First-principles data

Calculations on a neutral Ti-on-Al antisite (TiAl) in Ti4GaAlC2 [P-6m2] (supercell size: 32 atoms) with PBEsol yield a density of states within about 0.4 eV of the Fermi energy of 0.514 states/eV per atom.